First-principles data

Compound; Space group; System; Functional; Closest H-Al contact [Å]
aluminum; #225; substitutional-interstitial Si-H pair (Si on the Al site), 4.36 Å pair in a 108-site cell, 1 host atom common to both first shells, H–Al coordination number 4; DFT (r2SCAN); 1.85